At the PBEsol level, $\mathrm{Pt_{Zn}}$ in zinc aluminate spinel (Fd$\bar{3}$m) (1 out of 4) (remark: doubtful: two programs disagree under PBEsol) shows a largest spin moment on one atom of 1.048 μB.
According to PBEsol, the (100) surface of ZrTi3Nb3 (P21/m) (13.3 Å film) has a density of states within about 0.2 eV of the Fermi level of 1.347 states/eV per atom.